DFT results

the nickel antimonide Ni₃Sb₄ [C2/m] was studied in PET-OMat-S (machine-learned potential), where its mean atomic volume equals 18.9 Å^3/atom.
Within PBEsol, L12 Ag₃Au is found to have a mean atomic volume of 16.7 Å^3/atom.
ordered Hf₀.₅Ti₀.₅Si [Pmn2₁] was studied in PET-OMat-S (machine-learned potential), where its mean atomic volume equals 16.1 Å^3/atom.
Within PBE, ordered Ge₁.₅Sn₁.₅N₄ [R-3m] is found to have a mean atomic volume of 12.0 Å^3/atom.
MoSn2S6 [R-3] was studied in LDA, where its mean atomic volume equals 20.1 Å^3/atom.
LuTiB₂O₆ [R-3] was studied in SevenNet-l3i5 (machine-learned potential), where its mean atomic volume equals 10.5 Å^3/atom.
the barium calcium zirconium oxide BaCaZr₂O₆ [Fm-3m] was studied in PBE, where its mean atomic volume equals 14.7 Å^3/atom.
the tantalum tungsten nitride TaWN₂ [P3m1] was studied in PBEsol, where its mean atomic volume equals 12.3 Å^3/atom.
HfNbC2 [R-3m] was studied in SevenNet-0 (machine-learned potential), where its mean atomic volume equals 11.9 Å^3/atom.
Co₃Pd₂ intermetallic [C2/m] was studied in MEAM (force field), where its mean atomic volume equals 12.6 Å^3/atom.
Within MACE-MPA-0+D3(BJ) (machine-learned potential), La2SeO6 [C2/c] is found to have a mean atomic volume of 14.3 Å^3/atom.
Within r2SCAN+D3(BJ), ordered Hf₀.₅Zr₀.₅Br₄ [P2] is found to have a mean atomic volume of 32.3 Å^3/atom.